cubic As1 B1 [F-43m, cubic], substitutional P on the B site at the As-core 90° Shockley partial, Burgers vector 1/6⟨112⟩, line along ⟨110⟩, glide plane (111), core structure: glide set, with the double-period reconstruction, one defect per 13.5 Å of line / r2SCAN / distance between P and its closest neighboring atom at the core, charge -2 2.27 Å / Löwdin charge on P at the dislocation core in charge state -2 0.17 e / distance r from the core center, most stable site, charge state -2 0.4 Å / excess Voronoi volume, in the undecorated dislocation core, of the lowest-energy site for defect charge -2 1.9 %
amorphous NbN with one Nb atom replaced by Si, mean over sites / r2SCAN (remark: a learned potential made the glass) / q_Bader(Si) 1.78 e / volume assigned to silicon by Bader partitioning of the charge density 8.6 Å³ / local magnetic moment of Si 0 Bohr magnetons / d_min(Si–X), X = any neighbouring atom 1.80 Å